Q: What does HSE06+D3 give for SiSSe [C2/m]?
A: The a-axis length is 11.81 Å, the cell parameter along the b axis is 5.692 Å, the c is 5.673 Å and the conventional unit cell angle β is 118.4 °.

Q: What does DFT (r2SCAN) give for Sn2InPd3 [Cmcm, #63]?
A: The a-axis length is 12.37 Å, the cell parameter along the b axis is 7.017 Å, the c is 5.567 Å, the ρ is 9.229 g cm⁻³, the average distance from each atom to its closest neighbor is 2.731 Å and the closest atom–atom distance is 2.724 Å.

Task: estimate the DFT (r2SCAN) result for Cu3Ag5 [P-4m2, #115].
Answer: a-axis length 3.914 Å and c 7.949 Å

Task: estimate the DFT (r2SCAN) result for Ga substituting for Cd in Pb4CdS5 [I4] (1 in 4).
Answer: a-axis length 9.241 Å, c 5.982 Å and ΔV_atom/V_atom -0.275 %

Q: What does DFT (r2SCAN) give for Al2Ag2Y [Cmme, #67]?
A: The a-axis length is 6.014 Å, the cell parameter along the b axis is 6.062 Å and the c is 10.85 Å.

Task: estimate the DFT (r2SCAN) result for HfAg2RbCsSe4 [P2, #3].
Answer: a-axis length 6.308 Å, cell parameter along the b axis 6.281 Å and c 7.717 Å

Q: What does DFT (r2SCAN) give for AlScY6N8 [P2/m, #10]?
A: The a-axis length is 5.856 Å, the cell parameter along the b axis is 3.362 Å and the c is 11.11 Å.

Q: What does DFT (r2SCAN) give for Zr4C2N [Cmmm, #65]?
A: The a-axis length is 6.668 Å, the cell parameter along the b axis is 9.243 Å, the c is 3.314 Å, the ρ is 6.551 g cm⁻³, the average distance from each atom to its closest neighbor is 2.290 Å and the average distance between N and its 6 nearest neighbours is 2.281 Å.

Task: estimate the DFT (r2SCAN) result for BaSr2Zn [C2/m].
Answer: a-axis length 8.160 Å, cell parameter along the b axis 8.164 Å and c 11.38 Å

Q: What does DFT (r2SCAN) give for Si substituting for Cu in Cu2GeS3 [Imm2] (10% Si)?
A: The a-axis length is 4.028 Å, the cell parameter along the b axis is 11.06 Å, the c is 5.093 Å, the average distance from the dopant site to its 4 nearest neighbors is 2.167 Å and the ΔV_atom/V_atom is 3.286 %.

Task: estimate the DFT (r2SCAN) result for LaHfNbN3 [P21/m].
Answer: a-axis length 5.754 Å, cell parameter along the b axis 3.313 Å, c 8.579 Å, ρ 9.440 g cm⁻³, average distance from each atom to its closest neighbor 2.253 Å and conventional unit cell angle β 103.3 °

Task: estimate the DFT (r2SCAN) result for SrLaNiO4 [Cmcm].
Answer: a-axis length 5.410 Å, cell parameter along the b axis 12.26 Å, c 5.424 Å, ρ 6.445 g cm⁻³, average distance from each atom to its closest neighbor 2.086 Å and average distance between Sr and its 9 nearest neighbours 2.635 Å

Task: estimate the hybrid DFT (HSE06) result for Pb3CdSSe3 [Cm].
Answer: a-axis length 14.03 Å, cell parameter along the b axis 4.257 Å, c 7.378 Å, ρ 7.689 g cm⁻³, average distance from each atom to its closest neighbor 2.885 Å and conventional unit cell angle β 100.6 °

Q: What does DFT (r2SCAN) give for GaAl19Mn6 [Cm, #8]?
A: The a-axis length is 12.98 Å, the cell parameter along the b axis is 7.506 Å and the c is 7.847 Å.

Q: What does DFT-PBEsol give for Au substituting for Ag in Ag3AsO4 [R3c] (1 in 12)?
A: The a-axis length is 8.833 Å, the c is 10.30 Å and the ΔV_atom/V_atom is 0.852 %.

Task: estimate the DFT (r2SCAN) result for an Al-for-Ge substitution (site 5 of 5) in Sn3Ge5Si4 [Cm, #8] (on 1 of 15 sublattice sites).
Answer: a-axis length 15.21 Å, cell parameter along the b axis 4.103 Å, c 9.837 Å, average distance from the dopant site to its 4 nearest neighbors 2.503 Å and ΔV_atom/V_atom 0.108 %

Q: What does DFT (r2SCAN) give for Al3AgNi [I4mm, #107]?
A: The a-axis length is 2.792 Å and the c is 18.62 Å.

Q: What does DFT (r2SCAN) give for a Lu-for-Sc substitution (site 2 of 2) in Sc8GeAs5 [I-4, #82] (on 1 of 16 sublattice sites)?
A: The a-axis length is 8.201 Å, the c is 8.180 Å, the average distance from the dopant site to its 9 nearest neighbors is 2.972 Å and the ΔV_atom/V_atom is 0.784 %.

Task: estimate the DFT-PBEsol result for As substituting for Al in GdAlO3 perovskite [Pnma] (1 in 8).
Answer: a-axis length 5.404 Å, cell parameter along the b axis 7.499 Å, c 5.264 Å, average distance from the dopant site to its 6 nearest neighbors 2.076 Å and ΔV_atom/V_atom 3.479 %

Q: What does DFT (r2SCAN) give for a Ge-for-B substitution in AlB3N4 [P-43m, #215] (on 1 of 12 sublattice sites)?
A: The a-axis length is 3.877 Å, the average distance from the dopant site to its 4 nearest neighbors is 1.851 Å and the ΔV_atom/V_atom is 4.303 %.

Task: estimate the DFT (r2SCAN) result for PtHf2Ge2 [C2/m, #12].
Answer: a-axis length 10.01 Å, cell parameter along the b axis 4.037 Å, c 9.835 Å and conventional unit cell angle β 117.1 °

Q: What does hybrid DFT (HSE06) give for CdBeSe2 [Pna2_1, #33]?
A: The a-axis length is 6.786 Å, the cell parameter along the b axis is 8.024 Å, the c is 6.516 Å, the ρ is 5.229 g cm⁻³, the average distance from each atom to its closest neighbor is 2.339 Å and the closest atom–atom distance is 2.231 Å.

Q: What does DFT-PBEsol give for a Zn-for-Al substitution in Al4Ni3Co [Cmmm, #65] (Zn doping level: 4.17%)?
A: The a-axis length is 5.692 Å, the cell parameter along the b axis is 11.48 Å, the c is 2.843 Å, the average distance from the dopant site to its 8 nearest neighbors is 2.491 Å and the ΔV_atom/V_atom is -0.093 %.

Task: estimate the DFT (r2SCAN) result for an Ag-for-Hg substitution (site 1 of 3) in Hg5CrO6 [C2/c, #15] (on 1 of 10 sublattice sites).
Answer: a-axis length 11.32 Å, cell parameter along the b axis 11.85 Å, c 6.520 Å, average distance from the dopant site to its 2 nearest neighbors 2.113 Å and ΔV_atom/V_atom -1.915 %

Q: What does r2SCAN+D3(BJ) give for a Ta-for-Zr substitution in 1T-zirconium ditelluride (on 1 of 9 sublattice sites)?
A: The a-axis length is 3.946 Å, the c is 6.742 Å, the average distance from the dopant site to its 6 nearest neighbors is 2.821 Å and the ΔV_atom/V_atom is -1.564 %.

Q: What does DFT (r2SCAN) give for a Ge-for-Ga substitution (site 6 of 7) in Ga7P6As [R3m, #160] (on 1 of 21 sublattice sites)?
A: The a-axis length is 3.884 Å, the c is 66.58 Å, the average distance from the dopant site to its 4 nearest neighbors is 2.445 Å and the ΔV_atom/V_atom is 0.559 %.

Task: estimate the DFT (r2SCAN) result for a Co-for-Cu substitution (5-fold site) in Zn4Cu3PdLa2 [P-4m2, #115] (on 1 of 12 sublattice sites).
Answer: a-axis length 4.281 Å, c 9.996 Å, average distance from the dopant site to its 5 nearest neighbors 2.463 Å and ΔV_atom/V_atom -0.629 %

Q: What does DFT (r2SCAN) give for a Co-for-Ir substitution (site 1 of 2) in Ir2Si [Pnma, #62] (on 1 of 16 sublattice sites)?
A: The a-axis length is 5.260 Å, the cell parameter along the b axis is 3.972 Å, the c is 7.628 Å, the average distance from the dopant site to its 13 nearest neighbors is 2.699 Å and the ΔV_atom/V_atom is -1.242 %.

Q: What does hybrid DFT (HSE06) give for Rb3AuBr2 [Immm]?
A: The a-axis length is 4.960 Å, the cell parameter along the b axis is 7.029 Å, the c is 14.95 Å, the ρ is 3.907 g cm⁻³, the average distance from each atom to its closest neighbor is 3.488 Å and the average distance between Rb and its 6 nearest neighbours is 3.516 Å.

Q: What does DFT (r2SCAN) give for Sn2Ge5Si [Pm]?
A: The a-axis length is 6.837 Å, the cell parameter along the b axis is 4.133 Å, the c is 7.164 Å and the conventional unit cell angle β is 90.04 °.

Q: What does DFT (r2SCAN) give for Zr3C2S [P6_3/mmc, #194]?
A: The a-axis length is 3.411 Å and the c is 17.55 Å.

Task: estimate the DFT (r2SCAN) result for a Hf-for-Y substitution (next to 3 N) in Y8CN3 [R-3m, #166] (on 1 of 32 sublattice sites).
Answer: a-axis length 7.048 Å, c 17.78 Å, average distance from the dopant site to its 3 nearest neighbors 2.187 Å and ΔV_atom/V_atom -0.871 %